Calculated properties

When Zn2HfSiO6 [R3] is calculated with MACE-MPA-0 (machine-learned potential), the single-crystal elastic constant C44 is 10.11 GPa and the ν (Hill average) is 0.396.
When Ag₂AsBa₂P [#187] is calculated with PBE+D3, the shear modulus (VRH average) is 30.94 GPa, the Hill Young's modulus EH is 76.07 GPa, the single-crystal elastic constant C11 is 104.0 GPa, the single-crystal elastic constant C12 is 31.56 GPa, the single-crystal elastic constant C13 is 23.83 GPa and the single-crystal elastic constant C33 is 66.83 GPa.
When fluorite-type nickel disilicide is calculated with LDA+SOC, the D(E) averaged from about 0.2 eV below to about 0.2 eV above EF is 0.293 states/eV per atom and the Fermi velocity averaged over the Fermi surface is 6.806 10⁵ m/s.
When HfNbO₈Ru₂ [#10] is calculated with SevenNet-l3i5 (machine-learned potential) (remark: without LO-TO splitting), the highest optical phonon frequency at Γ is 746 cm-1.
When Mo₄S₇Se [#156] is calculated with MACE-MPA-0+D3(BJ) (machine-learned potential), the lowest optical phonon frequency at Γ (imaginary shown as negative) is 15.33 cm-1.
When Al₆S₃Se₂Te [#8] is calculated with PBE+D3(BJ), the calculated energy band gap is 1.24 eV.
When MgO₂Zn [#156] is calculated with r²SCAN, the heat of formation is -2.24 eV atom⁻¹.
When Cd₂Hg₂S₂SeTe [#6] (under uniaxial strain of +0.8% in the [001] direction) is calculated with Stillinger-Weber (force field), the mean atomic volume is 27.8 Å³/atom.
When Co₃Mo [#221] (in the unit cell of TaCo₃) is calculated with GGA-PBEsol, the lowest optical phonon frequency at Γ (imaginary shown as negative) is 154.5 cm-1.
We ran rSCAN on Pb2BiTaO6 [P4/mmm] and found that its D(E) averaged from about 0.2 eV below to about 0.2 eV above EF is 0.178 states/eV per atom.
We ran MACE-MPA-0 (machine-learned potential) on Hf₂Na₂O₅ [#123] and found that its heat of formation is -2.95 eV atom⁻¹.
We ran r²SCAN on InNbO₆Pb₂ [#123] and found that its harmonic average of the effective mass of holes over crystal directions is 0.670 m₀.